compound & symmetry & case & theory & remark & substitutional energy [eV] \\
\hline
Al$_{3}$As$_{2}$Sb & #1 & tin incorporated on the aluminum sublattice ($\mathrm{Sn_{Al}}$) (site 4 of 6), 1 of 12 replaced & hybrid DFT (HSE06) & doubtful: it includes the strain energy of another functional's geometry & 1.8 \\